amorphous In-Ga-Zn oxide (In:Ga:Zn = 1:1:2), O atom (bonded to 1 In, 1 Ga and 2 Zn; to 1 In, 1 Ga and 1 Zn without the defect; 2.67 Å from the defect) at interstitial H (charge +1; as a hydroxyl; nearest metals Zn at 2.2 Å, Zn at 2.4 Å, Zn at 2.5 Å, Ga at 2.5 Å and In at 2.7 Å) by r2SCAN (remark: such values missed their lab check; a learned potential made the glass) → C_Q(¹⁷O) 3.35 MHz, η_Q 0.79
TiO₂ with a rutile-type crystal structure, (110) film at +2% biaxial strain, space group Ima2, the ideal rutile cell's axes a ≤ b by LDA (remark: not checked against measurements; functionals disagree on how polar it is; undoped rutile TiO2 comes out much too soft) → site-averaged Ti polar displacement δ_a 0.000 Å, b component of the average Ti polar displacement 0.000 Å, polar displacement parallel to c averaged over titanium sites 0.015 Å
a-SiCN:H with 39 at.% H (modeled as Si₃₆N₂₂C₂₈H₅₄), reaction Si-N + NH3 → Si-NH2 + H-N of one molecule with one Si-N bond, one typical 1.72 Å Si–N bond, bonded neighbours: 2 N and 2 C for the target Si, 3 Si for the outgoing N, whose back-bonds lie at 113° and 121° to the bond by PBE0-D3(BJ) on r2SCAN+rVV10 geometries (remark: the glass is a bond-switching model) → theoretical E_g (Γ point, unreacted cell without the molecule) 5.49 eV, theoretical zone-center band gap of the supercell with the intact molecule next to the reaction site 5.47 eV
rock-salt AlN with 18.8% of the cations replaced by Zn and 6.25% of the N atoms removed for charge neutrality, zero stress, one Al₃₉Zn₉N₄₅ special quasirandom structure (SQS) by r2SCAN+rVV10 (remark: this method missed its lab check) → energy above the wurtzite phase 293.3 meV per formula unit
o-HfO₂(100) on a-Al₂O₃, O atom (bonded to 3 Hf at 2.03 to 2.16 Å; 5.8 Å into the orthorhombic HfO2 from the interface) in a stack by PBEsol ΔSCF on HSE06 geometries (remark: atoms' shifts narrowly missed their lab check; one small model of the interface) → O 1s binding energy minus its mean value inside the orthorhombic HfO₂ -0.19 eV, initial-state part of the O 1s shift (relative to the mean line inside the orthorhombic HfO2) -0.18 eV, final-state (screening) part of the O 1s shift (relative to the mean line inside the orthorhombic HfO2) -0.01 eV
elementary step SiHF* + * → SiH* + F* on Mo(321) by harmonic transition-state theory on optB88-vdW//rev-vdW-DF2 (remark: the same calculation in rev-vdW-DF2 missed its lab check on barriers) → log10(k_f/s⁻¹) at 200 °C 8.2, log10(k_f/s⁻¹) at 300 °C 8.9, log10(k_f/s⁻¹) at 400 °C 9.4, log10 of the site-normalized backward rate constant in s⁻¹ at unit coverages, 300 °C 4.4
clean RuAl(110) slab, surface Ru atom (bonded to 6 Al and 4 Ru, and to O of the adsorbate; 0.1 Å above the adsorbate-free surface's top heavy atom) beside intact adsorbed SiMe3(OMe), areal coverage of 1.00 per square nanometer by r2SCAN on r2SCAN+rVV10 geometries (remark: at best metastable, as a reacted form is lower) → ground-state Bader charge of Ru -1.51 e, Bader atomic charge q(Ru) in the core-hole final state, hole charge counted -1.37 e
a-Si₃N₄ with 4.3 NH₂/nm² and 4.3 NH/nm², reaction [C2F3O2]* + MoO2Cl2 → Cl* + [C2F3O2]MoO2Cl at a full inhibitor layer of CF3COOH (bound by CF3COOH + NH2* → C2O2F3* + NH3; 3.4 per nm²), 10 Pa gas pressure, 1.16 nm² cell by transition-state theory on rev-vdW-DF2//r2SCAN+rVV10 (remark: not checked against measurements; its edge-sharing tetrahedra may be unusually reactive; one patch of a glass that a learned potential made; the slab has a lower form; with estimated vibrations) → log10 of net reaction events per site per second at 250 °C, disregarding competing reactions -14.9, log10 of net reaction events per site per second at 400 °C, disregarding competing reactions -11.7, log10 of net reaction events per site per second at 550 °C, disregarding competing reactions -9.7
polar Pca2₁ HfO₂ with cation-site Sc and anion-site F fractions of 6.25% and 3.12% respectively, 0 GPa, one Hf₃₀Sc₂O₆₂F₂ quasirandom supercell, lowest of the unconstrained ferroelectric switching paths found, 32 formula units by LDA (remark: not checked against measurements) → transition-state energy for polarization switching, relative to the initial polar state 49.9 meV per formula unit
unimolecular decomposition LuOCl⁻ → O + LuCl⁻ in vacuum by ωB97M-V//ωB97X-D3(BJ) (remark: not checked against measurements) → ΔE_diss(0 K) 6.86 eV
Li₂Sr₃ (P4₂/mnm), r2SCAN-relaxed structure by r2SCAN+SOC (remark: the structure isn't fully relaxed) → ⟨v_F⟩ 3.89 ×10⁵ m/s
hydroxylated α-cristobalite SiO₂(101) with 4.9 single silanols per nm², reaction O-SiH2(NEt2)* → O-SiH3* + EtN=CHMe (β-hydride elimination; following O-H* + SiH2(NEt2)2 → O-SiH2(NEt2)* + HNEt2; the grafted Si is bonded to one O of the surface), A = 1.63 nm² per surface cell by ωB97M-V//r2SCAN+rVV10 (remark: not checked against measurements) → reaction energy with products at infinite separation 2.13 eV, energy of reaction to the separated products, best of the sites examined 2.07 eV, surface reaction energy excluding product desorption 1.40 eV, energy required to desorb the gaseous product 0.72 eV